Calculated properties

When neutral cadmium on the tellurium site (Cd(Te)) (next to 4 Hg) in CdHg2Te3 (cadmium mercury telluride) (P3m1, no. 156) (24-atom supercell, referenced to the pure elements) is calculated with DFT (LDA) (remark: doubtful: it includes the strain energy of another functional's geometry), the energy of formation is 1.6 eV. When a neutral antimony vacancy (V(Sb)) (site 2 of 3) in ordered In0.75Ga0.25P0.25Sb0.75 (Pmm2, no. 25) (32-atom supercell, referenced to the pure elements) is calculated with vdW-DF-cx (remark: doubtful: it includes the strain energy of another functional's geometry), the energy of formation is 1.9 eV. We ran PET-MAD-S 1.6 (machine-learned potential) on a neutral native aluminum interstitial (Al(i)) in AlGaPN (Pmm2, no. 25) (32-atom supercell, referenced to the pure elements) and found that its energy of formation is 2.4 eV. We ran PET-OMat-S (machine-learned potential) on neutral vanadium on the silicon site in VSi2 (vanadium disilicide) (P3112, no. 151) (silicon-rich, 27 atoms/cell) and found that its energy of formation is 2.5 eV. We ran DFT (LDA) on neutral fluorine at an interstitial site (F(i)) in HfTe2 (hafnium ditelluride) (P-3m1, no. 164) (hafnium-rich, 27 atoms/cell) (remark: doubtful: it includes the strain energy of another functional's geometry) and found that its energy of formation is -2.6 eV. When neutral oxygen at an interstitial site (O(i)) in Au (gold) (Im-3m, no. 229) (32-atom supercell, referenced to the pure elements) is calculated with MACE-MPA-0 (machine-learned potential), the energy of formation is 1.1 eV. When neutral selenium on the silver site (Se(Ag)) in tetragonal silver indium diselenide (32-atom supercell, referenced to the pure elements) is calculated with DFT-r2SCAN (remark: doubtful), the energy of formation is 1.9 eV. We ran AM05 on a neutral H interstitial in θ-Al2O3 (C2/m) (60-atom cell, O-rich) (remark: doubtful: it includes the strain energy of another functional's geometry) and found that its energy of formation is 2.9 eV. When neutral silicon on the germanium site (Si(Ge)) (next to 4 Si) in SnSi2Ge3 (P3m1, no. 156) (24-atom supercell, referenced to the pure elements) is calculated with DFT-r2SCAN, the energy of formation is 0.1 eV. We ran optB86b-vdW on a neutral tantalum vacancy (V(Ta)) (site 2 of 2) in Ta4MnS8 (tantalum manganese sulfide) (P63/mmc, no. 194) (26-atom supercell, referenced to the pure elements) (remark: doubtful: it includes the strain energy of another functional's geometry) and found that its energy of formation is 4.8 eV. We ran SevenNet-0+D3(BJ) (machine-learned potential) on a neutral Li vacancy in ferroelectric LiTaO3 (R3c) (40-atom cell, from the pure elements) and found that its energy of formation is 4.6 eV. When a neutral lutetium vacancy (V(Lu)) in LuRu2Si2 (lutetium ruthenium silicide) (I4/mmm, no. 139) (25-atom supercell, referenced to the pure elements) is calculated with DFT-PBEsol (remark: doubtful: it includes the strain energy of another functional's geometry), the energy of formation is 5.1 eV. When neutral chromium on the cobalt site (Cr(Co)) in Co2CrSi (cobalt chromium silicide) (Fm-3m, no. 225) (32-atom supercell, referenced to the pure elements) is calculated with DFT (LDA) (remark: doubtful), the energy of formation is 0.0 eV. We ran PET-MAD-S 1.6 (machine-learned potential) on neutral silicon on the germanium site (Si(Ge)) (site 5 of 5) in ordered Ge0.875Si0.125 (C2/m, no. 12) (germanium-rich, 32 atoms/cell) and found that its energy of formation is 0.0 eV. We ran DFT-PBE on a neutral mercury vacancy (V(Hg)) (site 3 of 3) in Hg3Cd3Se2Te4 (P3m1, no. 156) (36-atom supercell, referenced to the pure elements) (remark: doubtful) and found that its energy of formation is 1.7 eV. When neutral phosphorus on the boron site (P(B)) (next to 5 B and 1 P) in B6P (boron subphosphide) (R-3m, no. 166) (phosphorus-rich, 28 atoms/cell) is calculated with MACE-MPA-0 (machine-learned potential), the energy of formation is 1.4 eV.